With HSE06 hybrid DFT, we obtain for a (010)-oriented GaAl2Sb3 surface [Cc, monoclinic] (13.0 Å thin film) a conduction band minimum below the vacuum level of 3.95 eV. In the lab, HfO2 (phase not stated) shows an electron affinity of 2.7 eV. Calculations on the (010) surface of cotunnite HfO2 [Pnma] (4.9 Å film) with DFT (PBEsol) yield a conduction band minimum below the vacuum level of 2.99 eV. Calculations on a (100)-oriented ordered Mg0.5Cd0.5O surface [Pmmn, orthorhombic] (9.4 Å thin film) with r2SCAN+rVV10 yield a conduction band minimum below the vacuum level of 4.09 eV. Calculations on the (100) surface of GdCuOSe [P4/nmm] (5.8 Å film) with r2SCAN meta-GGA yield a conduction band minimum below the vacuum level of 2.72 eV.